CH3CH2I* → C2H5* + I* on Ir(111) with 1.9 hfac ligands per nm² preadsorbed, 1.61 nm² cell, hfac: hexafluoroacetylacetonate; harmonic transition-state theory on RPBE//rev-vdW-DF2 (remark: further bonds break past the saddle); log10 of the site-normalized backward rate constant in s⁻¹ at unit coverages, 300 °C 2.7
reaction Hf(CH3OH)(MeCp)2N* → Hf(MeCp)2N* + CH3OH* on Hf/N-terminated HfN(100); harmonic transition-state theory on RPBE//rev-vdW-DF2 (remark: an adsorbate's ring lies on the surface, and has nearly left its metal); log10 of the site-normalized backward rate constant in s⁻¹ at unit coverages, 300 °C 7.2
the reaction Si2H6* → SiH3SiH2* + H* on Si-terminated C54-TiSi2(111) precovered with 1.7 C6H6 per nm², 1.82 nm² cell; harmonic transition-state theory on rev-vdW-DF2 (remark: this method missed its lab check on clean surfaces' barriers); log10 of the site-normalized backward rate constant in s⁻¹ at unit coverages, 300 °C 9.9; log10 γ (reaction probability per gas-phase collision with the surface, no blocking by the layer, 300 °C) 0.0
elementary step HCOOH* → CHOH* + O* on CH3-covered Ru(0001) with 5.9 preadsorbed CH3 per nm², surface cell area 1.02 nm²; harmonic transition-state theory on r2SCAN+rVV10//rev-vdW-DF2 (remark: the same calculation in rev-vdW-DF2 missed its lab check on clean surfaces' barriers; an adsorbed state may be short-lived); log10 of the site-normalized backward rate constant in s⁻¹ at unit coverages, 300 °C 2.9
reaction Al(CH3)(Cp)* → Al(CH3)* + (Cp)* on Al-terminated NiAl(100); harmonic transition-state theory on r2SCAN+rVV10//rev-vdW-DF2 (remark: the same calculation in rev-vdW-DF2 missed its lab check on barriers; no saddle, as the path falls straight to the products); log10 of the site-normalized backward rate constant in s⁻¹ at unit coverages, 300 °C 1.2
reaction Rh(EtCp)(cod)* + O* → Rh(cyclo[C(CHCH3)CHCHCHCH])(cod)* + OH* on Rh(100), cod: 1,5-cyclooctadiene; harmonic transition-state theory on r2SCAN+rVV10//rev-vdW-DF2 (remark: the same calculation in rev-vdW-DF2 missed its lab check on barriers; an adsorbate's ring lies on the surface, and has nearly left its metal); log10 of the site-normalized backward rate constant in s⁻¹ at unit coverages, 300 °C -13.8
the reaction SiH2Cl2* → SiH2Cl* + Cl* on Co/Si-terminated CoSi(100) precovered with 3.4 CH2CHCH2 per nm², 1.17 nm² cell; harmonic transition-state theory on RPBE//rev-vdW-DF2 (remark: the layer rearranges into a higher form than its reference, and a lower one may exist; the saddle has no imaginary mode on a rigid slab); log10 of the site-normalized backward rate constant in s⁻¹ at unit coverages, 300 °C 5.6
Si2H6* + Cl* → SiH3SiH2* + HCl* on CoSi2(110) (Co/Si termination); harmonic transition-state theory on optB88-vdW//rev-vdW-DF2 (remark: the same calculation in rev-vdW-DF2 missed its lab check on barriers; a bond is so stretched that an adsorbate may be little more than its pieces; only an estimate, as no saddle converged; a reactant or product has no intact minimum); log10 of the site-normalized backward rate constant in s⁻¹ at unit coverages, 300 °C 1.0
SiH2I2(ads) → SiHI2(ads) + H(ads) on Si-terminated tetragonal WSi2(112), CH-precovered at 6.4 nm⁻², surface cell area 1.24 nm²; harmonic transition-state theory on RPBE//rev-vdW-DF2 (remark: the surface itself rearranges; the layer rearranges into a higher form than its reference, and a lower one may exist; the saddle is mainly another motion than the bond's breaking); log10 of the site-normalized backward rate constant in s⁻¹ at unit coverages, 300 °C -0.5
the reaction Si2H6* → SiH3SiH2* + H* on Mo(110) precovered with 2.3 acac per nm², 1.75 nm² cell, acac: acetylacetonate; harmonic transition-state theory on RPBE//rev-vdW-DF2 (remark: an adsorbed state may be short-lived; the layer has a lower arrangement that the search missed; further bonds break past the saddle); log10 of the site-normalized backward rate constant in s⁻¹ at unit coverages, 300 °C 1.5
the reaction Si2H6* + Cl* → SiH3SiH2* + HCl* on Si-terminated TaSi2(10-12) precovered with 9.2 Cl per nm², 1.53 nm² cell; harmonic transition-state theory on rev-vdW-DF2 (remark: this method missed its lab check on clean surfaces' barriers; the surface itself rearranges; the layer rearranges into a higher form than its reference, and a lower one may exist; the layer has a lower arrangement that the search missed; the barrier may be too high, as the path starts above the reactants' lowest state; may include a further rebuilding of the surface; the layer is metastable); log10 of the site-normalized backward rate constant in s⁻¹ at unit coverages, 300 °C -6.2
elementary step SiH3CH3* → CH3* + SiH3* on the Si-terminated tetragonal MoSi2(112) slab bearing 16.9 F per nm², surface cell area 1.24 nm²; harmonic transition-state theory on optB88-vdW//rev-vdW-DF2 (remark: the same calculation in rev-vdW-DF2 missed its lab check on clean surfaces' barriers; the surface itself rearranges; the layer rearranges into a higher form than its reference, and a lower one may exist; the layer has a lower arrangement that the search missed; may include a further rebuilding of the surface); log10 of the site-normalized backward rate constant in s⁻¹ at unit coverages, 300 °C -9.5
SiH2I2* dissociation into SiHI2* and H* on Si-terminated NiSi2(111) with 15.6 preadsorbed Ni atoms per nm², surface cell area 1.15 nm²; harmonic transition-state theory on RPBE//rev-vdW-DF2; log10 of the site-normalized backward rate constant in s⁻¹ at unit coverages, 300 °C 12.2; log10 of the fraction of gas-phase collisions with the surface that lead to reaction at 300 °C 0.0
decomposition of Ir(CH2CHCH)* to Ir* + CH2CHCH* on Si-terminated IrSi(011), axes b < a < c, pre-dosed with 15.3 Si per nm², surface cell area 1.57 nm²; harmonic transition-state theory on rev-vdW-DF2 (remark: this method missed its lab check on clean surfaces' barriers; the surface itself rearranges; an adsorbed state may be short-lived; the layer is metastable; the barrier may be too low, as DFT didn't follow the whole path; may be too fast, as any rise to the separated fragments isn't counted); log10 of the site-normalized backward rate constant in s⁻¹ at unit coverages, 300 °C 3.8
the reaction SiH3Cl* → SiH3* + Cl* on Ni/Si-terminated NiSi(111) precovered with 6.9 Cl per nm², 1.16 nm² cell; harmonic transition-state theory on RPBE//rev-vdW-DF2 (remark: the layer rearranges into a higher form than its reference, and a lower one may exist; the surface itself rearranges; DFT didn't follow the whole path); log10 of the site-normalized backward rate constant in s⁻¹ at unit coverages, 300 °C -2.7
reaction H2O* + F* → HF* + OH* on Al/Cu-terminated η2-CuAl(001) (axes b < c < a); harmonic transition-state theory on rev-vdW-DF2 (remark: this method missed its lab check on barriers); log10 of the site-normalized backward rate constant in s⁻¹ at unit coverages, 300 °C 11.6
decomposition of adsorbed Ti(C6H6)2 to adsorbed Ti(C6H6) and adsorbed C6H6 on Si/Ti-terminated Ti5Si3(0001); harmonic transition-state theory on RPBE//rev-vdW-DF2 (remark: the program warned about an electronic state); log10 of the site-normalized backward rate constant in s⁻¹ at unit coverages, 300 °C -4.2
reaction Sc(Me-amd)Cp2* + H* → Sc(Me-amd)(Cp)* + CpH* on Sc/Si-terminated ScSi(010) (axes c < a < b), Me-amd: N,N'-dimethylacetamidinate; harmonic transition-state theory on RPBE//rev-vdW-DF2 (remark: the path may rise further; only an estimate, as no saddle converged); log10 of the site-normalized backward rate constant in s⁻¹ at unit coverages, 300 °C -7.7
the reaction SiHCl3* → SiCl3* + H* on Si-terminated Mo3Si(110) precovered with 11.8 N per nm², 1.35 nm² cell; harmonic transition-state theory on RPBE//rev-vdW-DF2 (remark: the surface itself rearranges; the layer rearranges into a lower form than its reference; the layer rearranges into a higher form than its reference, and a lower one may exist; the layer has a lower arrangement that the search missed; counts from the reactant's rearranged layer; may include a further rebuilding of the surface); log10 of the site-normalized backward rate constant in s⁻¹ at unit coverages, 300 °C -4.1
acac(ads) + H2O(ads) → Hacac(ads) + OH(ads) on Cu(111), Hacac: acetylacetone (enol), acac: acetylacetonate; harmonic transition-state theory on r2SCAN+rVV10//rev-vdW-DF2 (remark: the same calculation in rev-vdW-DF2 missed its lab check on barriers); log10 of the site-normalized backward rate constant in s⁻¹ at unit coverages, 300 °C 11.9
the reaction Al(CH3CH(CH2)CH3)2* + RuF5* → Al(CH3CH(CH2)CH3)2F* + RuF4* on Al/Ru-terminated RuAl(110); harmonic transition-state theory on RPBE//rev-vdW-DF2; log10 of the site-normalized backward rate constant in s⁻¹ at unit coverages, 300 °C -1.5
Al(acac)(CH3)2* → Al(acac)(CH3)* + CH3* on Ni(111), acac: acetylacetonate; harmonic transition-state theory on optB88-vdW//rev-vdW-DF2 (remark: the same calculation in rev-vdW-DF2 missed its lab check on barriers; DFT didn't follow the whole path); log10 of the site-normalized backward rate constant in s⁻¹ at unit coverages, 300 °C 5.1; log10 of the fraction of gas-phase collisions with the surface that lead to reaction at 300 °C 0.0
CH3CH2CH2CH3* → CH3CH2CH2CH2* + H* on the Al-terminated Ni2Al3(10-11) surface; harmonic transition-state theory on RPBE//rev-vdW-DF2; log10 of the site-normalized backward rate constant in s⁻¹ at unit coverages, 300 °C 1.2; log10 of the fraction of gas-phase collisions with the surface that lead to reaction at 300 °C -14.0
surface reaction SiCl3CH3_ads → CH3_ads + SiCl3_ads over Co(0001); harmonic transition-state theory on RPBE//rev-vdW-DF2 (remark: the path may rise further; only an estimate, as no saddle converged; further bonds break past the saddle); log10 of the site-normalized backward rate constant in s⁻¹ at unit coverages, 300 °C -3.9; log10 of the fraction of gas-phase collisions with the surface that lead to reaction at 300 °C -23.4